Simulation summary

r2SCAN+rVV10 gives SiH4 adsorbed on amorphous SiO2 with 4.1 OH per nm² (1.45 nm² cell) (remark: one patch of a glass that a learned potential made; the slab has a lower form) a dipole moment change per cell upon adsorption (positive end outward = positive) of 0.02 e Å, a ZPE correction to E_ads of 0.04 eV and an entropy of adsorption in the harmonic approximation at 250 °C and 1 bar of -110 J/(mol K).
DFT-r2SCAN predicts that an O interstitial next to Sn substituting for Ga in IGZO (space group #10) (Ga and Zn ordered in rows, charge -1, Cs symmetry, atom: the defect's O, with 2 Zn and 1 Sn as neighbours) (remark: further local modes may be missing) has a largest principal self-force constant with all other atoms frozen of 33.3 eV/Å², an on-site force constant along the intermediate principal axis (all other atoms fixed) of 27.4 eV/Å² and a lowest eigenvalue of the single-atom Hessian (all other atoms frozen) of 4.05 eV/Å².